Calculations on a 2D sheet of PtSnS<sub>4</sub> (C2/m) (4 ML) with HSE06@PBE yield an ionization potential of 6.5 eV.
With rev-vdW-DF2, we obtain for the Cu<sub>2</sub>BaS<sub>2</sub>(100) surface (I4/mmm) (slab thickness = 7.7 Å) an ionization potential of 3.9 eV.
With HSE06 hybrid DFT, we obtain for the (11-20) surface of In3GaN3As (P3m1) (3.6 Å film) an ionization potential of 5.9 eV.
With DFT (PBE), we obtain for the (110) surface plane of Lu<sub>2</sub>Si<sub>2</sub>O<sub>7</sub> (lutetium pyrosilicate) (C2/m) (slab thickness = 10.6 Å) an ionization potential of 6.6 eV.
In experiments on SiO2 (amorphous), the ionisation energy is 9.4 eV. Calculations on the alpha-cristobalite silica(001) surface (P4<sub>1</sub>2<sub>1</sub>2) (slab thickness = 7.1 Å) with HSE06@PBE yield an ionization potential of 9.5 eV.
Calculations on the TiGe<sub>2</sub>O<sub>6</sub>(001) surface (C2) (slab thickness = 11.6 Å) with HSEsol yield an ionization potential of 9.6 eV.
With r2SCAN meta-GGA, we obtain for the (110) surface plane of NbAs (niobium arsenide) (I4<sub>1</sub>md) (slab thickness = 8.5 Å) an ionization potential of 4.0 eV.
With DFT (PBEsol), we obtain for a (110) film of ZnS (about 10 Å thick) an ionization potential of 6.0 eV.